Formula & Symmetry & Case & Functional & Lowest optical phonon at the zone centre (negative if imaginary) [cm⁻¹] \\
\hline
Pt$_{4}$Ni$_{4}$Ga & I4/mmm, no. 139 & - & MACE-MPA-0 (machine-learned potential) & 92.54 \\
hexagonal close-packed Ru & - & - & EAM (force field) & 159.4 \\
Mn2Fe5In & I4/mmm & - & DFT (PBEsol) & 94.30 \\
Zr$_{2}$IrCo & P4/mmm, no. 123 & - & DFT (PBEsol) & 109.9 \\
Cu$_{3}$S$_{2}$Se & R3m, no. 160 & - & PET-OMat-S (machine-learned potential) & 49.28 \\
beta-BeO & - & biaxial ε$_{∥}$ = +0.5%, (001) plane & Tersoff (force field) & 206.4 \\
Sc$_{6}$Sn$_{2}$As & P$\bar{6}$2m, no. 189 & - & DFT (PBEsol) & 89.09 \\
SrSn$_{2}$Te$_{3}$ & P$\bar{3}$m1, no. 164 & - & DFT (PBEsol) & 49.88 \\
Ga$_{5}$InP$_{4}$Sb$_{2}$ & P3m1, no. 156 & - & PET-OMAD-S (machine-learned potential) & 25.63 \\
Mg$_{4}$PtCu$_{3}$ & P4/mmm, no. 123 & - & HSE06 hybrid DFT & 51.38 \\
NbAl$_{5}$ & R32, no. 155 & - & HSE06 hybrid DFT & 156.4 \\
Sr$_{2}$NiSi$_{3}$ & P$\bar{6}$2m, no. 189 & - & PET-OMat-S (machine-learned potential) & 50.23 \\